DFT results

| crystal | space group | system | experimental value | functional | remark | result |
|---|---|---|---|---|---|---|
| MgCd2ZnS4 | P-42m | - | - | HSE | - | mean atomic volume 23.3 Å3/atom |
| TlNiAlF6 | P312 | +3.6% (0001) biaxial strain | - | WC | - | highest spin magnetic moment among all atomic sites 1.703 Bohr magnetons |
| SrCa2YTe4 | P2/m | - | - | MACE-MPA-0 (machine-learned potential) | - | lowest zone-centre optic mode frequency (negative when imaginary) 55.76 1/cm |
| C12H10Cl2HgN2O4 | P-1 | (001) biaxial strain, ε_∥ = -4.5%, ε_⊥ = 0 | - | LDA | - | average electron effective mass 4.44 m₀ |
| MgSc2Se2Te2 | C2 | using the MgAl2Se2Te2 cell parameters | - | HSE03 | - | theoretical E_g 1.79 eV |
| AgCl | R3m | - | AgCl (Fm-3m): electron mass 0.43 m_e (polaron) | r²SCAN | - | average electron effective mass 0.32 m₀ |
| PtNi2Ga | I-4m2 | under 10 GPa | - | MACE-MPA-0 (machine-learned potential) | - | mean atomic volume 12.2 Å3/atom |
| Mg3NbAu4 | P4/mmm | (001) biaxial strain, ε_∥ = +2%, ε_⊥ = 0 | - | WC | - | theoretical E_g 0.00 eV |
| CsICl6 | R-3 | -4.5% (0001) biaxial strain | - | PBEsol+D3(BJ) | - | strong-absorption edge at α = 10 × 10⁴ cm⁻¹ 2.372 eV; reflectivity R(λ = 589 nm) 27.15 %; n(589 nm) 3.176; 589 nm extinction coefficient 0.006; n(193 nm) 1.316; 193 nm extinction coefficient 0.000 |
| PbSe2 | Pbcn | - | - | LDA | doubtful: it includes the strain energy of another functional's geometry | E_form -0.19 eV/atom |
| alpha-YSF | P4/nmm | - | - | B3PW91 | - | theoretical lowest direct band-gap energy E_dir 2.671 eV |
| C6H12AgN2O8 | P-1 | -1.2% biaxial strain in the (001) plane | - | rVV10 | - | average DOS within approximately ±0.4 eV of the Fermi level 0.097 states/eV per atom; ΔE vs. the undeformed cell 0.267 meV atom⁻¹; avg. in-plane stress (+ = tension) -0.361 GPa |